Computed values

We ran r2SCAN on Ca2WTeO8 (space group I-4) (-1% biaxial strain in the (100) plane) and found that its unit cell dimension c is 11.25 Å, its crystal density is 5.548 g/cm³, its mean nearest-neighbour distance is 1.916 Å, its shortest O–neighbor distance in the first coordination shell is 1.797 Å, its first-shell O bond distance (max.) is 1.830 Å and its out-of-plane strain normal to (100) is 0.971 %.